Simulation summary

1. BH2F* on B-precovered Mo(110), 23.2 B nm⁻², 1.12 nm² cell: rev-vdW-DF2 (remark: a bond is so stretched that an adsorbate may be little more than its pieces) adsorbate net charge from Bader charge analysis -0.29 e, adsorbate-induced work function change 0.05 eV, upper end of the adsorbate's harmonic vibrational spectrum 2520 1/cm
2. amorphous In-Ga-Zn oxide (In:Ga:Zn = 5:1:6), H atom (neighbours Ga at 1.59 Å (which has 3 O), In at 2.19 Å (3 O); nearest O at 2.68 and 2.76 Å) at an O vacancy holding one H (charge -1; as H on metal; the missing O was bonded to 1 In, 1 Ga and 1 Zn; nearest metals Ga at 1.6 Å, In at 2.2 Å, Zn at 2.9 Å, In at 3.3 Å and In at 3.5 Å): r2SCAN meta-GGA (remark: such values missed their lab check, which had only other elements; a learned potential made the glass; it may ionize in a larger cell; metals trap two of the electrons, and in HSE06 such forms are almost never as stable as charge +1) ²H quadrupole coupling C_Q (eQV_zz/h) 0.071 MHz, electric-field-gradient (EFG) asymmetry η 0.22
3. cubic tantalum [Im-3m], (310) facet, unreconstructed, vicinal to (110): RPBE on rescaled PBEsol geometries (remark: not checked against measurements) surface energy per unit area 2.37 J/m²; vs experiment: Ta (bcc, Im-3m): mean surface energy 2.9 J/m² (best value, extrapolated to 0 K)
4. Ru [P63/mmc], solute In on the (0001) surface, unreconstructed, with the B step (close-packed, with a triangular microfacet), on the vicinal (01-19) surface with terraces 10.5 Å wide on average, between A and B steps in turn, one In per 8.1 Å of step, with In attached to the step as an adatom: DFT (PBEsol) z − z(unrelaxed step edge) 0.14 Å, lateral distance from the unrelaxed step edge (positive towards the lower terrace) 2.37 Å, nearest In–Ru separation 2.79 Å
5. SiH3Cl adsorbed on Si-terminated ZrSi2(021) (axes c < a < b): rev-vdW-DF2 nearest surface Zr distance from adsorbate Si 3.28 Å, nearest surface Zr distance from adsorbate H 2.08 Å, longest silicon-hydrogen bond length in the adsorbate 1.53 Å, d(Si–Cl) in the adsorbate 2.09 Å
6. cubic zinc sulfide [F-43m], γ-line for a rigid shift of 1/2[1-10] on the (111) plane, in the shuffle set, under 3% tensile strain along the plane's normal, counting the work against that constant stress: PBEsol on r2SCAN geometries (remark: not checked against measurements) unstable SFE with both in-plane and out-of-plane relaxation 855 mJ/m²
7. melt-quenched amorphous InGaZnO4 (quench rate 270 K/ps), Zn atom (bonded to 4 O; 3.81 Å from the defect) at an O vacancy holding two H (charge +2; as one H on metal and a hydroxyl; the missing O was bonded to 1 In, 1 Ga and 2 Zn; nearest metals Ga at 1.8 Å, In at 2.1 Å, Zn at 2.4 Å, Zn at 2.5 Å and In at 3.5 Å): LAK on r2SCAN geometries (remark: such values missed their lab check; a learned potential made the glass) QCC C_Q for Zn-67 26.8 MHz
8. TiN [Fm-3m], under a constant hydrostatic pressure of 4 GPa, in shear on (110) along [1-10], other stresses relaxed, stress and strain counted from the hydrostatic state: RPBE shear component of the Cauchy stress at an imposed shear strain of 1.4% 3.24 GPa, shear component of the Cauchy stress at an imposed shear strain of 3.5% 7.89 GPa, shear component of the Cauchy stress at an imposed shear strain of 7% 15.1 GPa, shear component of the Cauchy stress at an imposed shear strain of 10.5% 21.5 GPa